[DFT (PBEsol)] MgPd5Ag2 [#139]: compression modulus = 155 GPa
[MACE-MPA-0 (machine-learned potential)] Sc4IrCoPt2 [#166]: compression modulus = 140 GPa
[vdW-DF2] Sr3MnO [Pm-3m]: compression modulus = 34 GPa
[EAM (force field)] FePt6Ag [#123]: compression modulus = 262 GPa
[hybrid DFT (HSE06)] SbGaCl6 [#148]: compression modulus = 25 GPa
[PET-MAD-S 1.6 (machine-learned potential)] Zr5Bi [#65]: compression modulus = 89 GPa
[PET-OMat-S (machine-learned potential)] Sn2PbCdSe4 [Cmmm]: compression modulus = 50 GPa
[DFT (r2SCAN)] Sr3Ta2ZrO9 [#164]: compression modulus = 187 GPa
[MACE-MPA-0 (machine-learned potential)] Nb3Ni4 [I4/mmm]: compression modulus = 159 GPa
[DFT (r2SCAN)] TaGe [Immm]: compression modulus = 172 GPa
[PET-OMat-S (machine-learned potential)] Ti4Co5Al [P4/mmm]: compression modulus = 155 GPa
[DFT (PBEsol)] Sr2SH2 [#139]: compression modulus = 47 GPa